Compound, Space group, Functional, Result
K2TlAs, "P21/m, no. 11", HSE, calculated minimum direct band gap 0.94 eV; calculated SOC-corrected band gap 0.91 eV; calculated lowest direct energy gap with spin–orbit effects 0.94 eV
NaBi(CO3)2, Pmc21, r²SCAN, effective mass of electrons along the crystallographic b axis 0.85 mₑ; electron effective mass along a 0.92 mₑ; c-axis electron effective mass 5.0 mₑ
HfMnAl2, "Cmcm, no. 63", r²SCAN, real permittivity ε′ at 633 nm 0.47; imaginary permittivity ε″ at 633 nm 24
Sr3Ti2VO9, "C2/m, no. 12", r²SCAN+U, 3d orbital population per Ti atom (occupied states) 1.9; band center ε_3d − E_VBM of occupied Ti states -4.45 eV; 3d orbital population per V atom (occupied states) 2.9; band center ε_3d − E_VBM of occupied V states -3.78 eV; 2p orbital population per O atom (occupied states) 5.1; band center ε_2p − E_VBM of occupied O states -3.44 eV